Simulation summary

When rock-salt SiC (Fm-3m) is calculated with r2SCAN, the electronic density of states near the Fermi level (within about 0.2 eV) is 0.098 states/eV per atom and the total energy with respect to the R3m structure is 823.4 meV per atom.

We ran LDA (VWN) on HfTaSi2 (R-3m, No. 166) (ε_[11-20] = +1%, uniaxial) and found that its electronic density of states near the Fermi level (within about 0.2 eV) is 0.552 states/eV per atom and its mean carrier speed at the Fermi energy is 4.668 10⁵ m/s.

When MgLi2In (Fm-3m, No. 225) is calculated with WC, the electronic density of states near the Fermi level (within about 0.2 eV) is 0.303 states/eV per atom and the mean carrier speed at the Fermi energy is 9.986 10⁵ m/s.

We ran PBEsol on ordered In0.5Ga0.5 (Pm-3m, No. 221) and found that its electronic density of states near the Fermi level (within about 0.2 eV) is 0.424 states/eV per atom, its mean carrier speed at the Fermi energy is 14.47 10⁵ m/s, its elastic constant C11 is 52.36 GPa, its elastic constant C12 is 52.28 GPa and its elastic constant C44 is 13.17 GPa.

We ran r2SCAN on HfZr2Se6 (P-3m1, No. 164) (pressure: 2 GPa) (remark: doubtful) and found that its electronic density of states near the Fermi level (within about 0.2 eV) is 0.245 states/eV per atom.

When TaMo2N3 (P-3m1, No. 164) is calculated with r2SCAN, the electronic density of states near the Fermi level (within about 0.2 eV) is 0.550 states/eV per atom.

When Mg3Pt3As4 (P-43m, No. 215) is calculated with MS2, the electronic density of states near the Fermi level (within about 0.2 eV) is 0.501 states/eV per atom.

We ran GFN1-xTB (tight binding) on ordered Sn0.125Si0.875 (P3m1, No. 156) (ε_[0001] = +2.4%, uniaxial) and found that its electronic density of states near the Fermi level (within about 0.2 eV) is 0.157 states/eV per atom, its elastic strain energy is 5.941 meV per atom and its σ_uniaxial (tensile > 0) is 3.143 GPa.

We ran LAK on WTaSe2Te2 (P-6m2, No. 187) and found that its electronic density of states near the Fermi level (within about 0.2 eV) is 0.609 states/eV per atom.

When ZnPbS2 (P4mm, No. 99) is calculated with SCAN, the electronic density of states near the Fermi level (within about 0.2 eV) is 0.088 states/eV per atom.

When Ti2MoPtSi4 (Pm, No. 6) is calculated with r2SCAN, the electronic density of states near the Fermi level (within about 0.2 eV) is 0.388 states/eV per atom.

We ran PBEsol on GaNbSe4 (P2/m) (+1.6% biaxial strain in the (100) plane) and found that its electronic density of states near the Fermi level (within about 0.2 eV) is 0.380 states/eV per atom.

When CeZr (R-3m) (+1.5% biaxial strain in the (0001) plane) is calculated with revTPSS, the electronic density of states near the Fermi level (within about 0.2 eV) is 2.250 states/eV per atom and the mean carrier speed at the Fermi energy is 2.802 10⁵ m/s.

We ran LDA on InSb2AlN4 (P-4m2, No. 115) and found that its electronic density of states near the Fermi level (within about 0.2 eV) is 0.381 states/eV per atom.

We ran r2SCAN+rVV10 on LaBi (Fm-3m) (on the lattice of LaSb) and found that its electronic density of states near the Fermi level (within about 0.2 eV) is 0.105 states/eV per atom.

We ran LDA on Sn3Ge2Si (Cm, No. 8) and found that its electronic density of states near the Fermi level (within about 0.2 eV) is 0.077 states/eV per atom.